DFT results

| compound | symmetry | theory | result |
|---|---|---|---|
| Pt14AuIn | Amm2 | r²SCAN | Pt–In nearest-neighbor distance 2.77 Å; nearest-neighbour Pt–Pt distance 2.77 Å; Au–In nearest-neighbor distance 2.78 Å |
| triclinic NaNp2F8 | P-1, no. 2 | r²SCAN | Np–F nearest-neighbor distance 2.28 Å; Na–F nearest-neighbor distance 2.31 Å |
| YRhGe2 | Immm | r²SCAN | Rh–Ge nearest-neighbor distance 2.44 Å; nearest-neighbour Ge–Ge distance 2.46 Å; Y–Ge nearest-neighbor distance 2.96 Å; Y–Rh nearest-neighbor distance 3.17 Å |
| cubic Ba2RhPtZn6 | Fm-3m, no. 225 | r²SCAN | Rh–Zn nearest-neighbor distance 2.41 Å; Pt–Zn nearest-neighbor distance 2.46 Å; Ba–Zn nearest-neighbor distance 3.45 Å |